Simulation summary

H(ads) on Rh(211) predosed with O to 7.5 atoms per nm², cell cross-section 1.07 nm^2
functional: r2SCAN+rVV10//rev-vdW-DF2
remark: the same calculation in rev-vdW-DF2 missed its lab check on clean surfaces; the slab's lower magnetic state isn't used
E_f [reference species: H2(g)]: -0.44 eV
shift in adsorption energy vs. the clean surface (positive if weaker): 0.24 eV